gaseous Mo(CO)(N2), name: carbonyl(dinitrogen)molybdenum | ωB97M-V//ωB97X-D3(BJ) (remark: the singlet is spin-contaminated, so the true gap may differ much; a ground state's spin is unsure) | spin-splitting energy E<sub>singlet</sub> − E<sub>quintet</sub> (no ZPE): 0.42 eV
gaseous RuF4, name: ruthenium tetrafluoride | ωB97M-V//ωB97X-D3(BJ) | spin-splitting energy E<sub>singlet</sub> − E<sub>quintet</sub> (no ZPE): 0.40 eV | ΔE<sub>elec</sub>(triplet − quintet): 0.45 eV